Crystal; Space group; System; Theory; Remark; Result
ScIr2Ga4; R-3m; neutral Ga vacancy (11-fold site), 49-atom cell; vdW-DF2; -; electronic DOS in a window of about ±0.4 eV centered on the Fermi energy 0.481 states/eV per atom
AgCu₅P; P4/mmm; neutral V_Cu (11-fold site), 28-atom supercell; r2SCAN+SOC; -; electronic DOS in a window of about ±0.4 eV centered on the Fermi energy 0.330 states/eV per atom
PdNi₂B; Cmcm; C_B, 1 of 6 replaced; DFT (PBEsol); -; electronic DOS in a window of about ±0.4 eV centered on the Fermi energy 0.703 states/eV per atom
Ta₃V₂S₈; C2/m; -; AM05; -; "electronic DOS in a window of about ±0.4 eV centered on the Fermi energy 0.723 states/eV per atom; DOS spin polarization near EF 17.77 %; maximum local spin moment 1.464 μ_B"
SrMg₂PtSi; I4mm; Ag_Pt, 1 of 5 replaced; AM05; -; electronic DOS in a window of about ±0.4 eV centered on the Fermi energy 0.433 states/eV per atom
Tl₂CuNiF₆; P4/mmm; Pb_Tl, 1 of 6 replaced; HSE03; not the ground state; "electronic DOS in a window of about ±0.4 eV centered on the Fermi energy 0.062 states/eV per atom; DOS spin polarization near EF -100 %; net μ_spin per cell 8 μ_B; maximum local spin moment 1.804 μ_B"
Mg₄Au₂Ag₃; P3̄m1; Hg_Ag (14-fold site), 1 of 12 replaced; HSE06 hybrid DFT; doubtful; electronic DOS in a window of about ±0.4 eV centered on the Fermi energy 0.230 states/eV per atom
Hf₂Ta₃Nb₃C₈; C2/m; -; r2SCAN meta-GGA; -; electronic DOS in a window of about ±0.4 eV centered on the Fermi energy 0.301 states/eV per atom
Sc₄IrAg₃; R3̄m; -; HSE06 hybrid DFT; -; electronic DOS in a window of about ±0.4 eV centered on the Fermi energy 0.516 states/eV per atom
Sc₆WSi₇; P1̄; close dopant pair; HSE06 hybrid DFT; doubtful: the average over energy may be far from the value at the Fermi level itself, and can even change the other way; electronic DOS in a window of about ±0.4 eV centered on the Fermi energy 0.362 states/eV per atom
NiCu₂Zn₃; P3̄m1; neutral Ni_Zn (next to 5 Cu and 3 Ni), 36-atom supercell; r2SCAN meta-GGA; -; electronic DOS in a window of about ±0.4 eV centered on the Fermi energy 0.370 states/eV per atom
Ba2Au; P-3m1; -; r2SCAN meta-GGA; -; electronic DOS in a window of about ±0.4 eV centered on the Fermi energy 0.822 states/eV per atom
HfPt₆Ga; P4/mmm; -; HISS; -; electronic DOS in a window of about ±0.4 eV centered on the Fermi energy 0.370 states/eV per atom
Au4In2Sb; P21/m; neutral Au vacancy (10-fold site), 28-atom cell; TM; -; electronic DOS in a window of about ±0.4 eV centered on the Fermi energy 0.411 states/eV per atom
Ti₇CuAl₆; P2/m; Mo_Ti (site 2 of 4), 1 of 14 replaced; DFT (PBEsol); -; electronic DOS in a window of about ±0.4 eV centered on the Fermi energy 0.881 states/eV per atom
Nb₂RuIr₉; P4/mmm; neutral V_Nb, 48-atom supercell; r2SCAN+SOC; -; electronic DOS in a window of about ±0.4 eV centered on the Fermi energy 0.695 states/eV per atom
Ru₄Au₅; I4/mmm; -; HSE06 hybrid DFT; -; electronic DOS in a window of about ±0.4 eV centered on the Fermi energy 0.742 states/eV per atom
Sc₂MnGe₂; P4/mbm; Mo_Mn, 1 of 6 replaced; r2SCAN+rVV10; not the ground state; "electronic DOS in a window of about ±0.4 eV centered on the Fermi energy 0.559 states/eV per atom; DOS spin polarization near EF -1.90 %; net μ_spin per cell 17 μ_B; maximum local spin moment 3.922 μ_B"
ScAl₂; P6₃/mmc; Ta_Sc, 1 of 12 replaced; HSE06 hybrid DFT; -; electronic DOS in a window of about ±0.4 eV centered on the Fermi energy 0.415 states/eV per atom
YGaAl₂; P4/mmm; Zn_Al, 1 of 16 replaced; r2SCAN meta-GGA; -; electronic DOS in a window of about ±0.4 eV centered on the Fermi energy 0.312 states/eV per atom
Ta₂Ir₂Au; P4/mbm; Ti_Ta, dopant: Ti, 12.5%; DFT (PBEsol); -; electronic DOS in a window of about ±0.4 eV centered on the Fermi energy 0.601 states/eV per atom
Mg₅Pd; P31m; -; HISS; -; electronic DOS in a window of about ±0.4 eV centered on the Fermi energy 0.319 states/eV per atom
Au₃In; Pm3̄m; neutral Auᵢ, 32-atom supercell; DFT (PBEsol); -; electronic DOS in a window of about ±0.4 eV centered on the Fermi energy 0.294 states/eV per atom
Mn₄ZnGa₁₉; Cm; -; HSEsol; -; "electronic DOS in a window of about ±0.4 eV centered on the Fermi energy 0.341 states/eV per atom; DOS spin polarization near EF -37.56 %; maximum local spin moment 3.244 μ_B"
Mn₆ZnGeN₂; P4/mmm; -; DFT (PBEsol); -; "electronic DOS in a window of about ±0.4 eV centered on the Fermi energy 0.783 states/eV per atom; DOS spin polarization near EF -14.50 %; maximum local spin moment 1.364 μ_B"
Ti₂Si₃; Fmmm; Zr_Ti (11-fold site), 1 of 12 replaced; DFT (PBEsol); -; electronic DOS in a window of about ±0.4 eV centered on the Fermi energy 0.341 states/eV per atom
Hf₃Co₂Cu₃; P31m; Ir_Co, 1 of 6 replaced; DFT (PBEsol); -; electronic DOS in a window of about ±0.4 eV centered on the Fermi energy 0.757 states/eV per atom
Zr₂N₂Te; P6₃/mmc; Cl_Te, 1 of 6 replaced; DFT (PBEsol); -; electronic DOS in a window of about ±0.4 eV centered on the Fermi energy 0.113 states/eV per atom
cubic titanium trialuminide; -; Sn_Ti, 1 of 8 replaced; HSE06 hybrid DFT; -; electronic DOS in a window of about ±0.4 eV centered on the Fermi energy 0.438 states/eV per atom
Ru4IrNi2; P3m1; -; r2SCAN+rVV10; -; electronic DOS in a window of about ±0.4 eV centered on the Fermi energy 1.072 states/eV per atom
HfTiMoPd; P4mm; neutral V_Mo, 32-atom supercell; MS-PBEl; -; electronic DOS in a window of about ±0.4 eV centered on the Fermi energy 0.752 states/eV per atom
TiTaNb; P3m1; W_Ti, 1 of 9 replaced; r2SCAN+SOC; -; electronic DOS in a window of about ±0.4 eV centered on the Fermi energy 1.350 states/eV per atom